When 2H-Ge (+0.5% [11-20] uniaxial strain) is calculated with PET-MAD-S 1.6 (machine-learned potential), the lowest optical phonon at the zone centre (negative if imaginary) is 60.27 cm⁻¹.
When Si4C3Ge (P-43m) is calculated with MACE-MPA-0 (machine-learned potential), the lowest optical phonon at the zone centre (negative if imaginary) is 181.1 cm⁻¹.
We ran PBEsol on HfGeSi4N8 (Pm, #6) and found that its lowest optical phonon at the zone centre (negative if imaginary) is 67.67 cm⁻¹, its mean electronic relative permittivity is 4.996 and its long-wavelength refractive index (mean over directions) is 2.235.
We ran LDA on ordered In0.5Ga0.5P0.5Sb0.5 (Pmm2, #25) (+2% isotropic strain within the (001) plane) and found that its lowest optical phonon at the zone centre (negative if imaginary) is 53.78 cm⁻¹.
We ran GFN1-xTB (tight binding) on InB5P6 (P-62m) and found that its lowest optical phonon at the zone centre (negative if imaginary) is -385.0 cm⁻¹.
When Y2Te2S (R-3m, #166) is calculated with MACE-MPA-0+D3(BJ) (machine-learned potential), the lowest optical phonon at the zone centre (negative if imaginary) is 51.14 cm⁻¹.
When ordered In0.75Ga0.25P (P-43m, #215) ([110] axis strained by -3%, remaining dimensions unchanged) is calculated with PBE, the lowest optical phonon at the zone centre (negative if imaginary) is 62.80 cm⁻¹.
When a freestanding sheet of Ga2Se2Te (fixed Sb2Se2Te cell) is calculated with PBE, the lowest optical phonon at the zone centre (negative if imaginary) is -140.9 cm⁻¹.
When HfSiC2 (P63mc, #186) (+1% isotropic strain within the (0001) plane) is calculated with PBE, the lowest optical phonon at the zone centre (negative if imaginary) is 30.59 cm⁻¹.
When HfZrTi2O8 (Cmm2) (+1% uniaxial strain along [100]) is calculated with r2SCAN, the lowest optical phonon at the zone centre (negative if imaginary) is -76.63 cm⁻¹.
When Sc2InN3 (P-3m1, #164) (ε_biax = +3% in the (0001) plane, all other strains zero) is calculated with LDA, the lowest optical phonon at the zone centre (negative if imaginary) is 106.0 cm⁻¹ and the mean electronic relative permittivity is 9.748.
When half-Heusler YPdBi (+1% [110] uniaxial strain) is calculated with PBE, the lowest optical phonon at the zone centre (negative if imaginary) is 119.2 cm⁻¹.
We ran PBE on ordered Sc0.5Al0.5N (P4/mmm, #123) (+1% isotropic strain within the (110) plane) and found that its lowest optical phonon at the zone centre (negative if imaginary) is 44.99 cm⁻¹.
When Na3Cl2Br (Immm, #71) is calculated with PET-OMat-S+D3(BJ) (machine-learned potential), the lowest optical phonon at the zone centre (negative if imaginary) is 85.17 cm⁻¹.
When Sn2TiSiO8 (Cmm2, #35) is calculated with SevenNet-0 (machine-learned potential), the lowest optical phonon at the zone centre (negative if imaginary) is 127.8 cm⁻¹.
We ran MACE-MPA-0 (machine-learned potential) on a freestanding sheet of NbSe2 (ε_biax = +0.75% in plane) and found that its lowest optical phonon at the zone centre (negative if imaginary) is 109.9 cm⁻¹.